Calculated properties

According to PET-OMat-S (machine-learned potential), Mn2Co3In in Cmmm has a lowest Γ-point phonon frequency excluding acoustic modes (imaginary reported as negative) of 95.60 1/cm. At the PET-OMAD-S (machine-learned potential) level, Sn3InN in Pm-3m shows a lowest Γ-point phonon frequency excluding acoustic modes (imaginary reported as negative) of -155.3 1/cm. At the DFT-HSE06 level, NbMoAgAl5 in Pmm2 shows a lowest Γ-point phonon frequency excluding acoustic modes (imaginary reported as negative) of 109.0 1/cm. At the DFT (LDA) level, Mn2FeSi in I4/mmm shows a lowest Γ-point phonon frequency excluding acoustic modes (imaginary reported as negative) of 171.7 1/cm. At the DFT-PBEsol level, Mn2OsSi in F-43m shows a lowest Γ-point phonon frequency excluding acoustic modes (imaginary reported as negative) of 244.3 1/cm. According to PET-OMat-S (machine-learned potential), Lu4PdPtN4 in Cmmm has a lowest Γ-point phonon frequency excluding acoustic modes (imaginary reported as negative) of 80.46 1/cm. According to MACE-MPA-0 (machine-learned potential), Ti2Ni3Cu3 in R32 has a lowest Γ-point phonon frequency excluding acoustic modes (imaginary reported as negative) of 82.14 1/cm. At the PET-OMAD-S (machine-learned potential) level, Ta2W3Ge in Cmmm shows a lowest Γ-point phonon frequency excluding acoustic modes (imaginary reported as negative) of 43.93 1/cm.